r2SCAN and r2SCAN+rVV10 run on AsCaSbSrZn (#36) finished: static dielectric constant = 16.8
DFT-r2SCAN run on CaMg2As2 (P-3m1) finished: Frohlich binding (hole) = 26 meV, Frohlich binding (electron) = 29 meV